Task: estimate the r2SCAN+rVV10 result for Ga,Sc-codoped polar orthorhombic (Pca2_1) Hf0.5Zr0.5O2 with Ga on 6.25% and Sc on 6.25% of the cation sites and compensating vacancies on 3.12% of the O sites (stress-free, one quasi-random Hf14Zr14Ga2Sc2O62 cell, single domain, axis 1 the long one and 3 along the polarization as counted from fluorite) (remark: not checked against measurements; a more distorted form of the stress-free polar phase is lower).
Answer: elastic constant C44 72 GPa, elastic constant C55 63 GPa and elastic constant C66 96 GPa

Q: What does PBEsol give for polar orthorhombic (Pca21) HfO2 with Ti on 12.5% of the cation sites ((111) film at 0% biaxial strain, one quasi-random Hf28Ti4O64 cell, single domain, axis 1 the long one and 3 along the polarization as counted from fluorite) (remark: not checked against measurements)?
A: The elastic constant C44 is 85 GPa, the elastic constant C55 is 80 GPa and the elastic constant C66 is 126 GPa.

Task: estimate the r2SCAN result for polar orthorhombic (Pca21) ZrO2 with Ba on 9.38% of the cation sites and compensating vacancies on 4.69% of the O sites (stress-free, one quasi-random Zr29Ba3O61 cell, single domain, axis 1 the long one and 3 along the polarization as counted from fluorite) (remark: not checked against measurements; the polar phase is strongly distorted).
Answer: elastic constant C44 68 GPa, elastic constant C55 47 GPa and elastic constant C66 55 GPa

Q: What does PBEsol give for polar orthorhombic (Pca21) ZrO2 with Lu on 6.25% of the cation sites and compensating vacancies on 1.56% of the O sites ((111) film at +2% biaxial strain, one quasi-random Zr30Lu2O63 cell, single domain, axis 1 the long one and 3 along the polarization as counted from fluorite) (remark: not checked against measurements)?
A: The elastic constant C44 is 69 GPa, the elastic constant C55 is 50 GPa and the elastic constant C66 is 86 GPa.

Q: What does LDA give for polar orthorhombic (Pca21) Hf0.5Zr0.5O2 with Ba on 9.38% of the cation sites and compensating vacancies on 4.69% of the O sites (stress-free, one quasi-random Zr15Hf14Ba3O61 cell, single domain, axis 1 the long one and 3 along the polarization as counted from fluorite) (remark: not checked against measurements; a more distorted form of the stress-free polar phase is lower)?
A: The elastic constant C44 is 76 GPa, the elastic constant C55 is 67 GPa and the elastic constant C66 is 69 GPa.

Q: What does r2SCAN give for Pca2_1 HfO2 with 12.5 cat.% Y filling consecutive cation layers one by one along the a axis and compensating V_O on 3.12% of O sites (stress-free, Hf28Y4O62 cell, single domain, axis 1 the long one and 3 along the polarization as counted from fluorite) (remark: not checked against measurements)?
A: The elastic constant C44 is 76 GPa, the elastic constant C55 is 71 GPa and the elastic constant C66 is 100 GPa.

Task: estimate the r2SCAN result for HfO2 (polar orthorhombic, No. 29) doped with Gd and Nb on 6.25% and 6.25% of the cation sites respectively (stress-free, one quasi-random Hf28Gd2Nb2O64 cell, single domain, axis 1 the long one and 3 along the polarization as counted from fluorite) (remark: not checked against measurements).
Answer: elastic constant C44 91 GPa, elastic constant C55 86 GPa and elastic constant C66 128 GPa

Q: What does PBEsol give for polar orthorhombic (Pca21) Hf0.5Zr0.5O2 ((011) film at +3% biaxial strain, one quasi-random Hf16Zr16O64 cell, single domain, axis 1 the long one and 3 along the polarization as counted from fluorite) (remark: not checked against measurements)?
A: The elastic constant C44 is 80 GPa, the elastic constant C55 is 54 GPa and the elastic constant C66 is 102 GPa.

Task: estimate the PBEsol result for polar orthorhombic (Pca21) Hf0.5Zr0.5O2 with Ga on 12.5% of the cation sites and compensating vacancies on 3.12% of the O sites ((111) film at +2% biaxial strain, one quasi-random Hf14Zr14Ga4O62 cell, single domain, axis 1 the long one and 3 along the polarization as counted from fluorite) (remark: not checked against measurements; the polar phase is strongly distorted).
Answer: elastic constant C44 56 GPa, elastic constant C55 39 GPa and elastic constant C66 55 GPa

Q: What does PBEsol give for polar orthorhombic (Pca21) ZrO2 with Ce on 12.5% of the cation sites, with the dopants filling adjacent cation planes in turn, normal to the polar phase's b axis (stress-free, Zr28Ce4O64 cell, single domain, axis 1 the long one and 3 along the polarization as counted from fluorite) (remark: not checked against measurements)?
A: The elastic constant C44 is 74 GPa, the elastic constant C55 is 73 GPa and the elastic constant C66 is 103 GPa.

Task: estimate the r2SCAN result for polar orthorhombic (Pca21) Hf0.5Zr0.5O2 with Eu on 18.8% of the cation sites and compensating vacancies on 4.69% of the O sites (stress-free, one quasi-random Hf13Zr13Eu6O61 cell, single domain, axis 1 the long one and 3 along the polarization as counted from fluorite) (remark: not checked against measurements; the polar phase is strongly distorted; a more distorted form of the stress-free polar phase is lower).
Answer: elastic constant C44 61 GPa, elastic constant C55 63 GPa and elastic constant C66 77 GPa

Q: What does r2SCAN give for polar orthorhombic (Pca21) ZrO2 with Gd on 12.5% of the cation sites and compensating vacancies on 3.12% of the O sites ((111) film at 0% biaxial strain, one quasi-random Zr28Gd4O62 cell, single domain, axis 1 the long one and 3 along the polarization as counted from fluorite) (remark: not checked against measurements; a more distorted form of the stress-free polar phase is lower)?
A: The elastic constant C44 is 68 GPa, the elastic constant C55 is 62 GPa and the elastic constant C66 is 93 GPa.

Task: estimate the LDA result for Ge-doped polar orthorhombic Hf0.5Zr0.5O2 (Pca2₁) with Ge on 6.25% of cation sites ((111) film at 0% biaxial strain, one quasi-random Hf15Zr15Ge2O64 cell, single domain, axis 1 the long one and 3 along the polarization as counted from fluorite) (remark: not checked against measurements).
Answer: elastic constant C44 86 GPa, elastic constant C55 81 GPa and elastic constant C66 121 GPa

Q: What does PBEsol give for polar orthorhombic (Pca21) Hf0.5Zr0.5O2 with Gd on 6.25% of the cation sites and compensating vacancies on 1.56% of the O sites ((111) film at 0% biaxial strain, one quasi-random Hf15Zr15Gd2O63 cell, single domain, axis 1 the long one and 3 along the polarization as counted from fluorite) (remark: not checked against measurements)?
A: The elastic constant C44 is 80 GPa, the elastic constant C55 is 76 GPa and the elastic constant C66 is 111 GPa.

Q: What does LDA give for polar orthorhombic (Pca21) HfO2 (stress-free, single domain, axis 1 the long one and 3 along the polarization as counted from fluorite) (remark: not checked against measurements)?
A: The elastic constant C44 is 97 GPa, the elastic constant C55 is 103 GPa and the elastic constant C66 is 145 GPa.

Q: What does r2SCAN give for polar orthorhombic (Pca21) Hf0.5Zr0.5O2 with Si on 3.12% of the cation sites (stress-free, one quasi-random Zr16Hf15SiO64 cell, single domain, axis 1 the long one and 3 along the polarization as counted from fluorite) (remark: not checked against measurements)?
A: The elastic constant C44 is 89 GPa, the elastic constant C55 is 87 GPa and the elastic constant C66 is 121 GPa.

Task: estimate the r2SCAN+rVV10 result for polar orthorhombic (Pca21) Hf0.5Zr0.5O2 with Ca on 3.12% of the cation sites and compensating vacancies on 1.56% of the O sites ((111) film at 0% biaxial strain, one quasi-random Zr16Hf15CaO63 cell, single domain, axis 1 the long one and 3 along the polarization as counted from fluorite) (remark: not checked against measurements).
Answer: elastic constant C44 88 GPa, elastic constant C55 85 GPa and elastic constant C66 120 GPa

Task: estimate the r2SCAN+rVV10 result for polar orthorhombic (Pca21) HfO2 with La on 3.12% of the cation sites, Al on 3.12% of the cation sites and compensating vacancies on 1.56% of the O sites (stress-free, one quasi-random Hf30LaAlO63 cell, single domain, axis 1 the long one and 3 along the polarization as counted from fluorite) (remark: not checked against measurements).
Answer: elastic constant C44 95 GPa, elastic constant C55 91 GPa and elastic constant C66 127 GPa

Q: What does r2SCAN+rVV10 give for polar orthorhombic (Pca21) HfO2 with Sc on 6.25% of the cation sites and compensating vacancies on 1.56% of the O sites ((111) film at -3% biaxial strain, one quasi-random Hf30Sc2O63 cell, single domain, axis 1 the long one and 3 along the polarization as counted from fluorite) (remark: not checked against measurements)?
A: The elastic constant C44 is 94 GPa, the elastic constant C55 is 101 GPa and the elastic constant C66 is 140 GPa.

Q: What does HSE06 give for Nb,N-codoped polar orthorhombic ZrO2 (Pca2₁) with Nb on 6.25% of cation sites and N on 3.12% of anion sites (stress-free, one quasi-random Zr30Nb2O62N2 cell, single domain, axis 1 the long one and 3 along the polarization as counted from fluorite) (remark: not checked against measurements)?
A: The elastic constant C44 is 89 GPa, the elastic constant C55 is 79 GPa and the elastic constant C66 is 117 GPa.

Task: estimate the r2SCAN+rVV10 result for polar orthorhombic (Pca21) Hf0.5Zr0.5O2 with Sc on 6.25% of the cation sites and compensating vacancies on 1.56% of the O sites ((111) film at +1% biaxial strain, one quasi-random Hf15Zr15Sc2O63 cell, single domain, axis 1 the long one and 3 along the polarization as counted from fluorite) (remark: not checked against measurements).
Answer: elastic constant C44 83 GPa, elastic constant C55 78 GPa and elastic constant C66 115 GPa

Q: What does r2SCAN give for Si-doped polar orthorhombic HfO2 (Pca2₁) with Si on 6.25% of cation sites ((111) film at -2% biaxial strain, one quasi-random Hf30Si2O64 cell, single domain, axis 1 the long one and 3 along the polarization as counted from fluorite) (remark: not checked against measurements)?
A: The elastic constant C44 is 89 GPa, the elastic constant C55 is 33 GPa and the elastic constant C66 is 109 GPa.

Task: estimate the PBEsol result for Hf0.5Zr0.5O2 (polar orthorhombic, No. 29) doped with Gd and Ta on 3.12% and 3.12% of the cation sites respectively (stress-free, one quasi-random Hf15Zr15GdTaO64 cell, single domain, axis 1 the long one and 3 along the polarization as counted from fluorite) (remark: not checked against measurements).
Answer: elastic constant C44 85 GPa, elastic constant C55 86 GPa and elastic constant C66 125 GPa

Q: What does PBEsol give for polar orthorhombic (Pca21) ZrO2 with Ba on 3.12% of the cation sites and compensating vacancies on 1.56% of the O sites (stress-free, one quasi-random Zr31BaO63 cell, single domain, axis 1 the long one and 3 along the polarization as counted from fluorite) (remark: not checked against measurements)?
A: The elastic constant C44 is 79 GPa, the elastic constant C55 is 78 GPa and the elastic constant C66 is 107 GPa.